DFT results

compound & case & functional & remark & energy required to remove 3 H as free atoms, with the charge staying at 0 [eV] & energy required to remove 3 H as free atoms, with the charge staying at -1 [eV] & E_b relative to 3 isolated H atoms (E_b > 0 if bound), E_F at the valence band maximum of Si0.75Ge0.25 [eV] \\
\hline
Si vacancy with added 3 H near the interface of pseudomorphic Si0.75Ge0.25 on Si(001) & depth in Si0.75Ge0.25 = 3.4 Å, relative to interface 1 & HSE & one site in one model; a nearby site is lower; a lower state of another sort isn't counted; not checked against measurements & 8.77 & 8.73 & 8.81 \\